DFT results

With rev-vdW-DF2, we obtain for V2Ir3Al (P4/mmm) a mean density of states in a window of roughly ±0.4 eV centred on EF of 0.775 states/eV per atom.

With GGA-PBEsol, we obtain for SnYLa2 (No. 123) a mean density of states in a window of roughly ±0.4 eV centred on EF of 1.199 states/eV per atom, a Voigt–Reuss–Hill shear modulus of 30.23 GPa, a Young's modulus E in the Hill approximation of 75.42 GPa, an elastic constant C11 of 75.90 GPa, an elastic constant C12 of 27.76 GPa and an elastic constant C13 of 39.58 GPa.

Calculations on InPdCa2 (No. 123) with HSEsol yield a mean density of states in a window of roughly ±0.4 eV centred on EF of 0.431 states/eV per atom.

Calculations on the neutral Ti self-interstitial (Ti_i) in Ti2Se3 (No. 11) (30-atom host supercell) with r2SCAN+rVV10 yield a mean density of states in a window of roughly ±0.4 eV centred on EF of 0.726 states/eV per atom.

With r²SCAN, we obtain for a neutral Zn vacancy (V_Zn) in GaZn3Nb2 (No. 166) (24-atom host supercell) a mean density of states in a window of roughly ±0.4 eV centred on EF of 0.488 states/eV per atom.

Calculations on a neutral Sr vacancy (V_Sr) in Al12Sr (No. 139) (52-atom host supercell) with r²SCAN yield a mean density of states in a window of roughly ±0.4 eV centred on EF of 0.386 states/eV per atom.

With HSEsol, we obtain for Y substituting for Sc (next to 12 Al, 1 Hf and 3 Sc) in Sc3HfAl8 (R3m) (1 in 12) a mean density of states in a window of roughly ±0.4 eV centred on EF of 0.364 states/eV per atom.

Calculations on substitutional W on the Nb site (W_Nb) in Co6NbTi (No. 187) (sublattice concentration 1/6) with r2SCAN+SOC yield a mean density of states in a window of roughly ±0.4 eV centred on EF of 1.023 states/eV per atom.

Calculations on a neutral Nb antisite on the Cr site (Nb_Cr) in MnCrNb2 (No. 225) (32-atom host supercell) with r²SCAN yield a mean density of states in a window of roughly ±0.4 eV centred on EF of 0.775 states/eV per atom.

Calculations on Pt substituting for Ni (site 3 of 3) in MoNi5 (Cmmm) (1 in 30) with HSE yield a mean density of states in a window of roughly ±0.4 eV centred on EF of 0.553 states/eV per atom.

With MGGAC, we obtain for substitutional Y on the Ba site (Y_Ba) (18-fold site) in Ir4Ba3Ge16 (No. 69) (sublattice concentration 1/6) a mean density of states in a window of roughly ±0.4 eV centred on EF of 0.407 states/eV per atom.

With HSE, we obtain for a neutral Mg vacancy (V_Mg) (next to 7 Cu, 1 Ir and 6 Mg) in Cu2IrMg3 (No. 164) (48-atom host supercell) a mean density of states in a window of roughly ±0.4 eV centred on EF of 0.256 states/eV per atom.

Calculations on substitutional Sr on the U site (Sr_U) in Ir2USi2 (No. 139) (sublattice concentration 1/6) with HSE yield a mean density of states in a window of roughly ±0.4 eV centred on EF of 0.221 states/eV per atom, a spin polarisation near the Fermi level of -7.37 %, a total spin moment per cell of 2.512 μB and a largest atomic spin magnetic moment of 2.424 μB.

With DFT-LDA, we obtain for substitutional Sn (Sn_W) in body-centered cubic tungsten (sublattice concentration 1/54) (remark: doubtful) a mean density of states in a window of roughly ±0.4 eV centred on EF of 0.547 states/eV per atom.

With GGA-PBEsol, we obtain for Ni3MnCa2As4 (No. 21) a mean density of states in a window of roughly ±0.4 eV centred on EF of 0.512 states/eV per atom, a spin polarisation near the Fermi level of 3.71 % and a largest atomic spin magnetic moment of 3.173 μB.

With HSE, we obtain for Zr12HfMg3 (No. 123) a mean density of states in a window of roughly ±0.4 eV centred on EF of 0.854 states/eV per atom.

Calculations on SnMo3S7Te (No. 156) with DFT-LDA yield a mean density of states in a window of roughly ±0.4 eV centred on EF of 0.106 states/eV per atom.

Calculations on MgPtCuIn (F-43m) with r²SCAN yield a mean density of states in a window of roughly ±0.4 eV centred on EF of 0.298 states/eV per atom.

Calculations on a neutral Mo antisite on the Ta site (Mo_Ta) (next to 1 Mo, 3 Ta and 4 W) in Mo2W4Ta3 (No. 164) (36-atom host supercell) with GGA-PBEsol yield a mean density of states in a window of roughly ±0.4 eV centred on EF of 0.469 states/eV per atom.

With HSE, we obtain for substitutional W on the Ta site (W_Ta) (site 3 of 3) in ordered Ta1.5Nb2.5C3Si (No. 156) (16.7% W substitution) a mean density of states in a window of roughly ±0.4 eV centred on EF of 0.307 states/eV per atom.

Calculations on substitutional Au on the Ru site (Au_Ru) in RuMoHf2 (No. 123) (sublattice concentration 1/8) with GGA-PBEsol yield a mean density of states in a window of roughly ±0.4 eV centred on EF of 0.828 states/eV per atom.

With HSE, we obtain for substitutional Mn on the Ti site (Mn_Ti) (site 1 of 4) in NbTi4HfN6 (No. 156) (sublattice concentration 1/16) a mean density of states in a window of roughly ±0.4 eV centred on EF of 0.305 states/eV per atom, a spin polarisation near the Fermi level of -1.87 %, a total spin moment per cell of 4.266 μB and a largest atomic spin magnetic moment of 4.077 μB.

Calculations on substitutional Mg on the Pt site (Mg_Pt) in L11 CuPt (No. 166) (sublattice concentration 1/16) with GGA-PBEsol yield a mean density of states in a window of roughly ±0.4 eV centred on EF of 0.513 states/eV per atom.

With GGA-PBEsol, we obtain for a neutral Au antisite on the Sc site (Au_Sc) in ordered Mg1.5Zn0.5ScAu (No. 115) (32-atom host supercell) a mean density of states in a window of roughly ±0.4 eV centred on EF of 0.510 states/eV per atom.

With r²SCAN, we obtain for Co2CaSi2N (No. 139) a mean density of states in a window of roughly ±0.4 eV centred on EF of 0.456 states/eV per atom.

Calculations on a neutral In vacancy (V_In) (site 4 of 6) in In6Ni3Pd (No. 156) (30-atom host supercell) with vdW-DF3-opt2 yield a mean density of states in a window of roughly ±0.4 eV centred on EF of 0.407 states/eV per atom.

With r²SCAN, we obtain for a neutral Sb antisite on the Si site (Sb_Si) in Ni9Si2Sb (No. 123) (48-atom host supercell) (remark: doubtful: the average over energy may be far from the value at the Fermi level itself, and can even change the other way) a mean density of states in a window of roughly ±0.4 eV centred on EF of 0.587 states/eV per atom.

With DFT-LDA, we obtain for CaMg5Zn2 (Immm) a mean density of states in a window of roughly ±0.4 eV centred on EF of 0.372 states/eV per atom.

With HSE, we obtain for a neutral Pd vacancy (V_Pd) (site 1 of 2) in InPd3Nb12 (No. 47) (32-atom host supercell) a mean density of states in a window of roughly ±0.4 eV centred on EF of 0.839 states/eV per atom.

Calculations on substitutional Cl on the O site (Cl_O) in cadmium(II) oxide (CdO) (No. 140) (sublattice concentration 1/16) with GGA-PBEsol yield a mean density of states in a window of roughly ±0.4 eV centred on EF of 0.055 states/eV per atom.

With HSE, we obtain for substitutional Ag on the Zn site (Ag_Zn) in Ga2ZnPt2 (No. 164) (sublattice concentration 1/6) a mean density of states in a window of roughly ±0.4 eV centred on EF of 0.273 states/eV per atom.

Calculations on a neutral Al vacancy (V_Al) in Al6Ni (No. 148) (63-atom host supercell) with OFR2 yield a mean density of states in a window of roughly ±0.4 eV centred on EF of 0.383 states/eV per atom.